Calculated properties

At the level of a mean-field microkinetic model on r²SCAN+rVV10//rev-vdW-DF2 (worse than guessing on published processes), plasma-free ALD of Ni metal on Ni(111) by successive pulses of Ni(CH2CHCH2)2, O2 and H2 (doses: 10 Pa for 2 s then 100 Pa for 10 s then 100 Pa for 10 s, with 5 s purges) (remark: this model missed its lab check; the model has no sink for the precursor's carbon, so any that stays limits growth; unlimited, CVD-like growth from an endless supply of gas, with solid C favoured) shows a net Ni GPC at 400 °C of 4.1 atoms/nm².

According to a mean-field microkinetic model on r²SCAN+rVV10//rev-vdW-DF2 (worse than guessing on published processes), thermal ALD of NiSi on Ni/Si-terminated NiSi(010) (axes b < a < c) from Ni(Me-amd)2, then SiH2I2 (doses: 10 Pa for 2 s then 100 Pa for 10 s, with 5 s purges, Me-amd: N,N'-dimethylacetamidinate) (remark: this model missed its lab check; growth from the precursor alone may be false; the precursor already loosens a ligand as it lands; the model has no sink for the precursor's carbon, so any that stays limits growth; some by-products' volatility is assumed; saturation is unsure, as dense layers rebuild the surface; no growth of NiSi, with solid Si3N4 favoured; that may be false, as this functional puts deposition too far uphill; not yet steady) has a net Ni GPC at 100 °C of 0.077 atoms/nm² and a net Si GPC at 100 °C of 0.038 atoms/nm².

At the level of a mean-field microkinetic model on r²SCAN+rVV10//rev-vdW-DF2 (worse than guessing on published processes), thermal atomic layer deposition of NiSi2 on the silicon-terminated (111) surface of NiSi2 from Ni(1,4-diisopropyl-1,4-diazabutadiene)2 followed by SiH3CH3 (doses: 10 Pa for 2 s then 100 Pa for 10 s, with 5 s purges, iPr-dad: 1,4-diisopropyl-1,4-diazabutadiene) (remark: this model missed its lab check; growth from the precursor alone may be false; the model has no sink for the precursor's carbon, so any that stays limits growth; saturation is unsure, as dense layers rebuild the surface; no growth of NiSi2; that may be false, as this functional puts deposition too far uphill) shows a net Ni GPC at 100 °C of 0.00 atoms/nm², a net Si GPC at 100 °C of 0.00 atoms/nm², a net Ni GPC at 200 °C of 0.00 atoms/nm² and a net Si GPC at 200 °C of 0.00 atoms/nm².